When the (021) surface of CuGaBPO6 (space group Cc) is calculated with r²SCAN, the surface energy per unit area is 0.68 J m⁻². When a (101) slab of monoclinic Ca₂La₃N₄ (space group C2/m, No. 12) is calculated with r²SCAN, the surface energy per unit area is 0.58 J m⁻². When a (101̄2) slab of trigonal CrRu₁₁AlGe₁₁ (space group P3, No. 143) is calculated with r²SCAN, the surface energy per unit area is 1.82 J m⁻². We ran r²SCAN on the (111) surface of In2HfBr6 (space group Fm-3m) and found that its surface energy per unit area is 0.02 J m⁻². When the (001) surface of Bi2Ge2O7 (space group C2/m) is calculated with r²SCAN, the surface energy per unit area is 0.52 J m⁻². We ran r²SCAN+U on a (101̄) slab of triclinic KNiH₉C₂O₁₀ (space group P1̄, No. 2) and found that its surface energy per unit area is 0.23 J m⁻². We ran r²SCAN+rVV10 on a (100) slab of tetragonal Li₃In₃SiTe₄Se₄ (space group P4̄, No. 81) and found that its surface energy per unit area is 0.58 J m⁻². We ran r²SCAN+rVV10 on a (0001) slab of rhombohedral LaY₂S₄ (space group R3̄m, No. 166) and found that its surface energy per unit area is 0.12 J m⁻². We ran r²SCAN on a (001) slab of monoclinic Ac₃BC₂N (space group P2/m, No. 10) and found that its surface energy per unit area is 0.75 J m⁻². We ran r²SCAN on a (120) slab of orthorhombic Hf₂ZrGe₃ (space group Pnma, No. 62) and found that its surface energy per unit area is 1.34 J m⁻². When the (100) surface of Ru2Ir2Si3P (space group P21/c) is calculated with r²SCAN, the surface energy per unit area is 1.74 J m⁻². When a (112̄8) slab of trigonal Ca₄Cu₂Te₃ (space group P3̄m1, No. 164) is calculated with GGA-PBEsol, the surface energy per unit area is 0.63 J m⁻². We ran r²SCAN on the (113) surface of TiZnGa2 (space group P42/mmc) and found that its surface energy per unit area is 1.37 J m⁻². We ran r²SCAN on the (01-2) surface of La5Th3Ge6 (space group P1) and found that its surface energy per unit area is 1.07 J m⁻². When a (110) slab of tetragonal LiInZr₂S₆ (space group I4₁/amd, No. 141) is calculated with r²SCAN+rVV10, the surface energy per unit area is 0.64 J m⁻². We ran r²SCAN on a (001) slab of monoclinic PbCu₂O₂ (space group C2/c, No. 15) and found that its surface energy per unit area is 0.68 J m⁻². When the (001) surface of Na2S (space group Pnma) is calculated with r²SCAN, the surface energy per unit area is 0.43 J m⁻². When a (110) slab of orthorhombic Lu₂Cu₂O₅ (space group Pna2₁, No. 33) is calculated with r²SCAN+U+rVV10, the surface energy per unit area is 1.48 J m⁻². When a (100) slab of orthorhombic Hf₃O₃N₂ (space group Cmc2₁, No. 36) is calculated with r²SCAN, the surface energy per unit area is 1.32 J m⁻². We ran r²SCAN+rVV10 on a (111) slab of Heusler Fe₂TiSn (space group Fm3̄m, No. 225) and found that its surface energy per unit area is 2.25 J m⁻². We ran r²SCAN on a (211) slab of cubic NdNi₄In (space group F4̄3m, No. 216) (spin polarisation off) and found that its surface energy per unit area is 1.60 J m⁻². When the (01-12) surface of GeSi7 (space group R-3m) is calculated with r²SCAN, the surface energy per unit area is 1.35 J m⁻². When a (100) slab of cubic ScAg₁₂ (space group Im3̄, No. 204) is calculated with r²SCAN, the surface energy per unit area is 1.00 J m⁻². When a (311̄) slab of monoclinic Zr₄W₃Mo₃Re₂ (space group C2/m, No. 12) is calculated with r²SCAN, the surface energy per unit area is 3.03 J m⁻². When the (112) surface of LaSi2 (space group P42/mmc) is calculated with r²SCAN, the surface energy per unit area is 0.72 J m⁻². We ran r²SCAN on the (110) surface of KNbTeO6 (space group Ima2) and found that its surface energy per unit area is 0.86 J m⁻². When a (311) slab of cubic Ti₈W₁₇Al₇ (space group Fm3̄m, No. 225) is calculated with r²SCAN, the surface energy per unit area is 2.80 J m⁻². We ran r²SCAN on a (101̄0) slab of trigonal InGaTeO₆ (space group P321, No. 150) and found that its surface energy per unit area is 1.49 J m⁻². We ran r²SCAN on the (110) surface of tetragonal TlInSe2 (space group I4/mcm) and found that its surface energy per unit area is 0.16 J m⁻². We ran r²SCAN on the (01-11) surface of AlP2O6NH3F (space group P3) and found that its surface energy per unit area is 0.52 J m⁻². We ran r²SCAN on the (100) surface of Ti3WCo2O (space group Fd-3m) and found that its surface energy per unit area is 2.85 J m⁻². When a (010) slab of orthorhombic BiAlSe₃ (space group Ama2, No. 40) is calculated with r²SCAN+rVV10, the surface energy per unit area is 0.10 J m⁻².